{"formula": "ScV₆Sn₄ intermetallic", "sg": "R-3m", "case": "Sn-119 Mossbauer data", "xc": "DFT-r2SCAN", "mean isomer shift against CaSnO3 or SnO2 [mm/s]": 1.66}
{"formula": "barium magnesium tin sulfide BaMgSnS₄", "sg": "Fdd2", "case": "Sn-119 Mossbauer data", "xc": "r2SCAN+rVV10", "mean isomer shift against CaSnO3 or SnO2 [mm/s]": 1.28}
{"formula": "TaNb₁₂Sn₃ intermetallic", "sg": "Pmmm", "case": "Sn-119 Mossbauer data", "xc": "DFT-r2SCAN", "mean isomer shift against CaSnO3 or SnO2 [mm/s]": 1.42}
{"formula": "indium tin selenide InSn₃Se₆", "sg": "P2₁/m", "case": "Sn-119 Mossbauer data", "xc": "r2SCAN+rVV10", "mean isomer shift against CaSnO3 or SnO2 [mm/s]": 2.38}
{"formula": "ThSn₂ intermetallic", "sg": "Cmcm", "case": "Sn-119 Mossbauer data", "xc": "DFT-r2SCAN", "mean isomer shift against CaSnO3 or SnO2 [mm/s]": 2.09}
{"formula": "Y₃Ru₂Sn₇ intermetallic", "sg": "Cmmm", "case": "Sn-119 Mossbauer data", "xc": "DFT-r2SCAN", "mean isomer shift against CaSnO3 or SnO2 [mm/s]": 1.99}
{"formula": "Mg₄PtSn₃ intermetallic", "sg": "P4/mmm", "case": "Sn-119 Mossbauer data", "xc": "DFT-r2SCAN", "mean isomer shift against CaSnO3 or SnO2 [mm/s]": 2.42}
{"formula": "CoNi2Sn4", "sg": "R-3m", "case": "119Sn Mössbauer spectrum", "xc": "DFT-r2SCAN", "mean isomer shift against CaSnO3 or SnO2 [mm/s]": 1.91}
{"formula": "Sr2In3Sn3", "sg": "Pmmm", "case": "119Sn Mössbauer spectrum", "xc": "DFT-r2SCAN", "mean isomer shift against CaSnO3 or SnO2 [mm/s]": 2.52}
{"formula": "VPd₁₅Sn₄ intermetallic", "sg": "P4/mmm", "case": "Sn-119 Mossbauer data", "xc": "DFT-r2SCAN", "mean isomer shift against CaSnO3 or SnO2 [mm/s]": 1.70}
{"formula": "ScNi₄Sn₆ intermetallic", "sg": "I-42m", "case": "Sn-119 Mossbauer data", "xc": "DFT-r2SCAN", "mean isomer shift against CaSnO3 or SnO2 [mm/s]": 1.98}
{"formula": "SrPt2Sn4", "sg": "Pnma", "case": "119Sn Mössbauer spectrum", "xc": "DFT-r2SCAN", "mean isomer shift against CaSnO3 or SnO2 [mm/s]": 2.15}
{"formula": "Cs₃KCd₂Sn₂ intermetallic", "sg": "Pm", "case": "Sn-119 Mossbauer data", "xc": "DFT-r2SCAN", "mean isomer shift against CaSnO3 or SnO2 [mm/s]": 2.08}
{"formula": "SrRu₂Sn₃ intermetallic", "sg": "Cmcm", "case": "Sn-119 Mossbauer data", "xc": "DFT-r2SCAN", "mean isomer shift against CaSnO3 or SnO2 [mm/s]": 1.70}
{"formula": "K2Na2Sn3S8", "sg": "C2/c", "case": "119Sn Mössbauer spectrum", "xc": "r2SCAN+rVV10", "mean isomer shift against CaSnO3 or SnO2 [mm/s]": 1.23}
{"formula": "Sr₂AgSn₃ intermetallic", "sg": "Cm", "case": "Sn-119 Mossbauer data", "xc": "DFT-r2SCAN", "mean isomer shift against CaSnO3 or SnO2 [mm/s]": 2.16}
{"formula": "Ca2Pt3Sn5", "sg": "Cmc21", "case": "119Sn Mössbauer spectrum", "xc": "DFT-r2SCAN", "mean isomer shift against CaSnO3 or SnO2 [mm/s]": 1.94}
{"formula": "Au4Ga2Sn5", "sg": "C2/m", "case": "119Sn Mössbauer spectrum", "xc": "DFT-r2SCAN", "mean isomer shift against CaSnO3 or SnO2 [mm/s]": 2.59}
{"formula": "La₂YbPdPt₂Sn₃", "sg": "Amm2", "case": "Sn-119 Mossbauer data", "xc": "DFT-r2SCAN", "mean isomer shift against CaSnO3 or SnO2 [mm/s]": 1.83}
{"formula": "YNiSn₃ intermetallic", "sg": "I4mm", "case": "Sn-119 Mossbauer data", "xc": "DFT-r2SCAN", "mean isomer shift against CaSnO3 or SnO2 [mm/s]": 2.14}
{"formula": "Sr₂Ni₃Sn₂ intermetallic", "sg": "Pmma", "case": "Sn-119 Mossbauer data", "xc": "DFT-r2SCAN", "mean isomer shift against CaSnO3 or SnO2 [mm/s]": 1.70}
{"formula": "calcium tin nitride Ca₉Sn₃N₂", "sg": "P-3m1", "case": "Sn-119 Mossbauer data", "xc": "DFT-r2SCAN", "mean isomer shift against CaSnO3 or SnO2 [mm/s]": 1.79}
{"formula": "PdGaSn₃ intermetallic", "sg": "C2/m", "case": "Sn-119 Mossbauer data", "xc": "DFT-r2SCAN", "mean isomer shift against CaSnO3 or SnO2 [mm/s]": 2.55}
{"formula": "beryllium zinc tin arsenide BeZnSn₂As₄", "sg": "I-4", "case": "Sn-119 Mossbauer data", "xc": "DFT-r2SCAN", "mean isomer shift against CaSnO3 or SnO2 [mm/s]": 1.81}
{"formula": "FeSn intermetallic", "sg": "Pmma", "case": "Sn-119 Mossbauer data", "xc": "DFT-r2SCAN", "mean isomer shift against CaSnO3 or SnO2 [mm/s]": 2.23}
{"formula": "Sr₃GaSn₂ intermetallic", "sg": "Pnma", "case": "Sn-119 Mossbauer data", "xc": "DFT-r2SCAN", "mean isomer shift against CaSnO3 or SnO2 [mm/s]": 1.96}
{"formula": "La₂TiPd₃Sn₄ intermetallic", "sg": "P-4m2", "case": "Sn-119 Mossbauer data", "xc": "DFT-r2SCAN", "mean isomer shift against CaSnO3 or SnO2 [mm/s]": 1.75}
{"formula": "Ba2InSn7", "sg": "P-4m2", "case": "119Sn Mössbauer spectrum", "xc": "DFT-r2SCAN", "mean isomer shift against CaSnO3 or SnO2 [mm/s]": 2.29}
{"formula": "Sr₃ZnSn₃ intermetallic", "sg": "C2/m", "case": "Sn-119 Mossbauer data", "xc": "DFT-r2SCAN", "mean isomer shift against CaSnO3 or SnO2 [mm/s]": 1.96}
{"formula": "SrIrSn2", "sg": "P21/m", "case": "119Sn Mössbauer spectrum", "xc": "DFT-r2SCAN", "mean isomer shift against CaSnO3 or SnO2 [mm/s]": 1.82}
{"formula": "BaYSn3", "sg": "Cmcm", "case": "119Sn Mössbauer spectrum", "xc": "DFT-r2SCAN", "mean isomer shift against CaSnO3 or SnO2 [mm/s]": 2.13}
{"formula": "Sr₂Rh₃CuSn₄ intermetallic", "sg": "P-4m2", "case": "Sn-119 Mossbauer data", "xc": "DFT-r2SCAN", "mean isomer shift against CaSnO3 or SnO2 [mm/s]": 1.76}